{"formula": "arsenopyrite-type FeAsTe", "case": "uniaxially strained by -2% along [010]", "xc": "HSE06", "remark": "without LO-TO splitting", "maximum zone-center phonon frequency (no LO-TO splitting) [cm⁻¹]": 356}
{"formula": "Na2PtS2", "sg": "Immm, orthorhombic", "xc": "mBJ", "calculated minimum direct band gap [eV]": 2.374}
{"formula": "CH2N4", "sg": "P1, triclinic", "case": "at 2 GPa", "xc": "r2SCAN+D3(BJ)", "remark": "without LO-TO splitting", "maximum zone-center phonon frequency (no LO-TO splitting) [cm⁻¹]": 3317}
{"formula": "La4Cd3Ga", "sg": "R-3m", "case": "on the lattice of La4Zn3Ga", "xc": "r2SCAN", "wavenumber of the lowest-lying optical phonon at the Brillouin zone centre (negative if imaginary) [cm⁻¹]": 50.92}